Calculated properties

Within r2SCAN+rVV10, RhV₂S₆ in C2/m is found to have a permittivity at 633 nm (ε1) of 8.0 and a permittivity at 633 nm (ε2) of 12.
ordered Ba₀.₅Sr₂.₅Au₂ in C2/m was studied in r²SCAN, where its interband ε2 (0.5 eV) equals 72, its interband ε2 (0.75 eV) equals 52, its interband ε2 (1 eV) equals 30, its interband ε2 (1.25 eV) equals 18, its interband ε2 (1.5 eV) equals 12 and its interband ε2 (2 eV) equals 6.0.
Within r2SCAN+rVV10, CsHg₃Cl₇ in C2/m is found to have a nearest neighbours (Hg–Cl) of 2.34 Å and a nearest neighbours (Cs–Cl) of 3.30 Å.
Within r²SCAN, SrAlAmO₄ in I4mm is found to have a mean Bader charge (Sr) of 1.57 e, a mean Bader charge (Al) of 2.59 e, a mean Bader charge (Am) of 2.04 e and a mean Bader charge (O) of -1.55 e.
Within r2SCAN+rVV10, TaP₄S₅Cl₅ in P1̄ is found to have an elastic constant (C45) of 0.3 GPa, an elastic constant (C46) of 0.2 GPa and an elastic constant (C56) of 0.3 GPa.
Within r²SCAN, the 193Ir nuclear gamma resonance (NGR) spectrum of Y₃Ir₂Zn in P4/mmm is found to have an isomer shift against Ir metal (Ir) of 1.52 mm/s.
Within r²SCAN, Na₅NdW₄O₁₆ in I4₁/a is found to have a formation energy of -2.52 eV per atom.
Y₄CAsS₂ in I4/mmm was studied in r²SCAN, where its interband ε2 (0.5 eV) equals 4.4, its interband ε2 (0.75 eV) equals 2.3, its interband ε2 (1 eV) equals 2.8, its interband ε2 (1.25 eV) equals 4.8, its interband ε2 (1.5 eV) equals 6.3 and its interband ε2 (2 eV) equals 7.5.
Within r2SCAN+rVV10, Dy₄BIBr₄ in C2/m is found to have a plasma frequency of 2.16 eV, a rms Fermi velocity of 3.63 ×10⁵ m/s, a resistivity times mean free path of 41.5 ×10⁻¹⁶ Ω m², a lowest plasma frequency of 0.85 eV, a highest plasma frequency of 3.44 eV and a resistivity times mean free path along best axis of 17.5 ×10⁻¹⁶ Ω m².
Within r²SCAN, LiAcMn₂H₈ in R3̄ is found to have an electron density of states mass of 1.5 m_e, an effective density of conduction states at 300 K of 4.5e+19 per cm³, a distance to the next conduction band of its spin of 0.00 eV, a hole mass of 3.6 m_e, a hole density of states mass of 6.0 m_e and an effective density of valence states at 300 K of 3.6e+20 per cm³.
YTh₄S₅ in I4/m was studied in r²SCAN, where its formation energy equals -2.07 eV per atom.
Within r²SCAN, LaMg₅Sn₂ in Immm is found to have an electrons per atom (filled shells, La 5d) of 2.4, a band centre from the Fermi level (filled shells, La 5d) of -2.00 eV, an electrons per atom (filled shells, La 4f) of 0.2, a band centre from the Fermi level (filled shells, La 4f) of -1.30 eV, an electrons per atom (filled shells, Sn 5s) of 1.6 and a band centre from the Fermi level (filled shells, Sn 5s) of -7.97 eV.